DFT results

Calculations on B4C (Cm) with the Wannier-Mott model (on r2SCAN's masses and permittivity) (remark: by the Wannier-Mott model) yield a calculated electron–hole binding energy counted in the optical gap E_opt of 0.12 eV.
With the Wannier-Mott model (on r2SCAN's masses and permittivity), we obtain for tetragonal GeO2 (remark: by the Wannier-Mott model) a calculated electron–hole binding energy counted in the optical gap E_opt of 0.19 eV.